compound; system; functional; remark; log10 of the Cu(111)/SiO2 uptake rate ratio at 150 °C; log10 of the Cu(111)/SiO2 uptake rate ratio at 250 °C; log10 of the Cu(111)/SiO2 uptake rate ratio at 350 °C
clean (111) surface of copper in comparison with amorphous SiO2 bearing 4.1 OH per square nanometer; "initial uptake of methoxo(methyl)bis(methylcyclopentadienyl)hafnium after the inhibitor butylphosphonic acid (100 Pa; a layer with a one-molecule gap in each cell wherever it stays), partial pressure of the precursor: 10 Pa"; transition-state theory on rev-vdW-DF2//r²SCAN+rVV10 (no better than guessing on published processes); "this method missed its lab check on sticking probabilities; first steps on ideal surfaces, not a film's selectivity; one patch of a glass that a learned potential made; the reference surface relaxed to a lower form; the slab has a lower form; this approach missed its lab check on selectivity; uptake on Cu(111) may be too low; uptake on SiO2 is rough"; -23.4; -18.9; -15.8